DFT results

[HSE06] 2H-WS2, C in an interstitial position: trap level Et − Ev (0/-1) = 0.78 eV, trap depth Ec − Et (0/-1) = 0.81 eV, trap level Et − Ev (-1/-2) = 1.35 eV, trap depth Ec − Et (-1/-2) = 0.24 eV
[r2SCAN+rVV10] trigonal SrMg2As2(10-12) surface (P-3m1, no. 164), top layer a half layer of Sr, then Mg, from the bulk band edges: ionisation energy = 3.5 eV